## Al0.67Sc0.33N in the NaCl (B1) structure containing 8.33% lanthanum on the metal sites, 0 GPa, Al28Sc16La4N48 quasirandom supercell, single configuration
DFT-r2SCAN results
remark: the same calculation in r2SCAN+rVV10 missed its lab check
energy relative to the wurtzite phase: 255.5 meV per formula unit

## Ge-substituted Zn0.67Mg0.33O in the rocksalt structure (cation-site occupancy: 2.08% Ge, 2.08% compensating vacancies), 0 GPa, Zn30Mg16GeO48 quasirandom supercell, single configuration
DFT (LDA) results
remark: the same calculation in r2SCAN+rVV10 missed its lab check
energy relative to the wurtzite phase: 10.3 meV per formula unit

## rock salt GaN with Er on 16.7% of the cation sites, stress-free, one quasi-random Ga40Er8N48 cell
DFT-PBEsol results
remark: the same calculation in r2SCAN+rVV10 missed its lab check
energy relative to the wurtzite phase: 598.7 meV per formula unit

## erbium-doped zinc blende GaN, 33.3 at.% on the cation sublattice, 0 GPa, Ga32Er16N48 quasirandom supercell, single configuration
DFT-PBEsol results
remark: not checked against measurements
energy relative to the wurtzite phase: 63.1 meV per formula unit